Calculated properties

According to r²SCAN+U and HSE06, SrLaMo2O8 (I-4) has a static dielectric constant of 13.3. At the HSE06 + SOC level, electron transport in InNbO3 (R-3) shows a Seebeck coefficient at 300 K (doping 1e+18 per cm³) of -718 μV/K, a Seebeck coefficient at 300 K (doping 1e+19 per cm³) of -520 μV/K, a Seebeck coefficient at 300 K (doping 1e+20 per cm³) of -322 μV/K and a Seebeck coefficient at 300 K (doping 1e+21 per cm³) of -128 μV/K.